DFT results

Calculations on marcasite-type FeSe2 (Pnnm) (at 600 K) with DFT-r2SCAN yield a lattice thermal conductivity κ_L in the a direction of 14 W/m-K, a κ_lat (b axis) of 12 W/m-K and a lattice thermal conductivity along the c axis of 15 W/m-K.